{"formula": "rocksalt RbCl", "sg": "Fm-3m", "case": "(001) face, 6.7 Å thick", "xc": "HSE06@PBE", "ionization energy [eV]": 7.00}
{"formula": "La2CoNi7Zn2", "sg": "P-6m2", "xc": "PBE", "remark": "doubtful: it includes the strain energy of another functional's geometry", "mixing enthalpy with respect to P-6m2 LaNi4Zn and P-6m2 LaCo4Zn [meV/atom]": 12.44}